[BEEF-vdW] F5KRb4 (I4/m, tetragonal), substitutional strontium impurity at the rubidium site (Sr_Rb), 1 in 12 (remark: doubtful: it includes the strain energy of another functional's geometry): substitution energy = 0.07 eV
[GGA-PBEsol] Hf5In3 (P63/mcm, hexagonal), substitutional tungsten impurity at the hafnium site (W_Hf) (8-fold site), 1 in 20: substitution energy = 0.81 eV